Calculated properties

HfNi2Si3 (space group I4/mmm, No. 139) by r2SCAN -> formation energy from the elements -0.66 eV atom⁻¹
Fe11O12 (space group P-1, No. 2) by r2SCAN+U -> formation energy from the elements -1.47 eV atom⁻¹
YInO3 (yttrium indate) (space group R-3, No. 148) by r2SCAN -> formation energy from the elements -2.81 eV atom⁻¹
BaRh3Sb2 (space group C2/m, No. 12) by r2SCAN -> formation energy from the elements -0.61 eV atom⁻¹
In5As3S3 (space group Cm, No. 8) by r2SCAN -> formation energy from the elements -0.53 eV atom⁻¹
Lu11HfSb3SiO28 (space group C2/m) by HSEsol -> formation energy from the elements -3.21 eV atom⁻¹
BiAs (bismuth arsenide) (space group R3m, No. 160) by r2SCAN+rVV10 -> formation energy from the elements -0.05 eV atom⁻¹
L11 NiCu (space group R-3m) by r2SCAN -> formation energy from the elements 0.04 eV atom⁻¹
Zr8NbV15O56 (space group R3, No. 146) by r2SCAN -> formation energy from the elements -2.90 eV atom⁻¹
Y3Sc5O12 (space group Ia-3d, No. 230) by r2SCAN -> formation energy from the elements -3.75 eV atom⁻¹
RbNd2CuS4 (space group Cmcm) by r2SCAN+rVV10 -> formation energy from the elements -1.90 eV atom⁻¹
Cs2MgFe(CN)6 (cesium magnesium ferrocyanide) (space group Fm-3m, No. 225) by r2SCAN+rVV10 -> formation energy from the elements -0.43 eV atom⁻¹